* tetragonal Ni<sub>3</sub>Pt<sub>4</sub>Al (I4/mmm): GGA-PBEsol transport electron phonon coupling (carriers by spin, minority) 0.39
* EuOs2P2 (I4/mmm): GGA-PBEsol transport electron phonon coupling (carriers by spin, minority) 0.43